DFT results

diamond cubic Si (Fd-3m), S on Si's site next to interstitial O, in its lowest form at each charge
functional: HSE06
remark: a charge isn't stable at this strain
ε(+2/+1) − E_VBM at -2% (001) biaxial strain, lowest-energy orientation: 0.371 eV